First-principles data

- MoRu3Al2 (P4/mmm), Ge at the Al position, 1 of 8 replaced: DFT (r2SCAN) substitutional energy 0.87 eV
- ordered In0.625Ga0.375P (P1), Sn at the In position (site 1 of 5), 1 of 10 replaced: SevenNet-0 (machine-learned potential) substitutional energy 0.27 eV
- Pb2Bi2S3Po2 (P-3m1), P substituting for Po, 1 in 8: optB86b-vdW (remark: doubtful: it includes the strain energy of another functional's geometry) substitutional energy 1.10 eV
- FeIr6Pt (P4/mmm), Ag at the Ir position (next to 2 Fe, 8 Ir and 2 Pt), 1 of 24 replaced: mBEEF (remark: doubtful: it includes the strain energy of another functional's geometry) substitutional energy 1.10 eV
- AuInTe2 (P21), Sb at the Te position (4-fold site), 1 of 16 replaced: PBEsol+D3(BJ) (remark: doubtful: it includes the strain energy of another functional's geometry) substitutional energy 0.49 eV
- Ta2CoAl3 (R-3m), Ti at the Ta position, 1 of 8 replaced: r2SCAN+SOC substitutional energy 0.06 eV
- Cr3Si-type V3Ni, Al at the Ni position, 1 of 8 replaced: r2SCAN+rVV10 substitutional energy -0.06 eV
- Y5C (R-3m), N at the C position, 1 of 4 replaced: GAM (remark: doubtful: it includes the strain energy of another functional's geometry) substitutional energy -2.69 eV
- In5NAs3Sb (R3m), Si at the Sb position, 1 of 4 replaced: DFT (r2SCAN) substitutional energy 0.68 eV
- Cs4KLiFe2F12 (R-3m), Mn substituting for Fe, 1 in 4: DFT (r2SCAN) substitutional energy -0.86 eV
- AuAg5 (P-62m), Zn at the Ag position (next to 9 Ag and 3 Au), 1 of 30 replaced: SOGGA (remark: doubtful: it includes the strain energy of another functional's geometry) substitutional energy -0.10 eV
- Sr2ScIr4Ge3 (P-4m2), Al at the Ge position (4-fold site), 1 of 12 replaced: r2SCAN+D3(BJ)-ATM substitutional energy -0.39 eV
- Ta2TiSi3C6 (P3m1), N at the C position (site 5 of 6), 1 of 18 replaced: DFT (r2SCAN) substitutional energy -1.65 eV
- PtAs (P-3m1), Ni at the Pt position, 1 of 18 replaced: hybrid DFT (HSE06) (remark: doubtful: it includes the strain energy of another functional's geometry) substitutional energy 0.82 eV
- Ti12AgIn3 (P4/mmm), Pb at the In position (site 2 of 2), 1 of 6 replaced: DFT-PBEsol substitutional energy 0.28 eV
- NaBa3Ru2O9 (P63/mmc), Ir substituting for Ru, 1 in 4: DFT-PBEsol (remark: not the ground state; doubtful) substitutional energy 0.49 eV
- ordered NbWS2.5Se1.5 (Pm), Te at the Se position (site 1 of 3), 1 of 6 replaced: HSE06+D3(BJ) (remark: doubtful: the cell isn't fully relaxed) substitutional energy 0.86 eV
- ordered Cd0.5Zn0.5Se0.5Te0.5 (Pm), P at the Te position (next to 1 Cd and 3 Zn), 1 of 8 replaced: DFT-PBEsol substitutional energy 1.26 eV
- ordered In0.8Ga0.2N (R3m), O at the N position (site 5 of 5), 1 of 15 replaced: MACE-MPA-0 (machine-learned potential) substitutional energy -2.79 eV
- Ba2MgH6 (Fm-3m), Ag at the Mg position, 1 of 8 replaced: DFT-PBEsol substitutional energy 2.22 eV
- Au7CuIn2Sb2 (Fmmm), Zn substituting for Au (6-fold site), 1 in 14: DFT-PBEsol (remark: doubtful) substitutional energy 0.47 eV
- CaLaBi6 (P4/mmm), As at the Bi position (next to 8 Bi and 4 Ca), 1 of 24 replaced: r2SCAN+SOC (remark: doubtful) substitutional energy -0.05 eV
- TaMnPt2 (P4/mmm), Nb substituting for Ta, 1 in 8: DFT (r2SCAN) substitutional energy 0.00 eV
- BaIrNiZn (R3m), Mg at the Zn position, 1 of 8 replaced: DFT-PBEsol substitutional energy 0.56 eV
- Li2Sb (P-62c), As at the Sb position (11-fold site), 1 of 12 replaced: DFT (LDA) (remark: doubtful: it includes the strain energy of another functional's geometry) substitutional energy -0.29 eV
- Sb8Se3 (C2/m), Te at the Se position (3-fold site), 1 of 9 replaced: rVV10 substitutional energy 0.24 eV
- kesterite Cu2ZnGeS4 (I-4), Se at the Ge position, 1 of 4 replaced: DFT (r2SCAN) substitutional energy 2.97 eV
- Ti5Te4 (I4/m), Co at the Ti position (7-fold site), 1 of 15 replaced: hybrid DFT (HSE06) substitutional energy 1.98 eV
- Zr3TaSi2 (Fmm2), Nb at the Ta position, 1 of 6 replaced: PET-OMat-S (machine-learned potential) substitutional energy -0.08 eV
- ordered Mg0.75Zn0.25Pt (C2/m), In at the Mg position (next to 8 Pt and 4 Zn), 1 of 12 replaced: PET-MAD-S 1.6 (machine-learned potential) substitutional energy 0.95 eV
- h-BN, Zn at the B position, 1 of 24 replaced: r2SCAN+rVV10 substitutional energy 6.75 eV
- BaLaNi2As2 (P-3m1), Sb at the As position, 1 of 8 replaced: DFT-PBEsol substitutional energy 0.61 eV